DFT results

tetragonal MgCd₅Te₆ [P4̄m2, tetragonal], neutral Cd self-interstitial (Cdᵢ), 24-atom supercell | DD-r²SCANH | calculated occupied-unoccupied gap: 0.000 eV
CaLa2Ni4Ga2 [C2/m] | MS-B86bl (remark: doubtful: it includes the strain energy of another functional's geometry) | enthalpy of formation: -0.45 eV/atom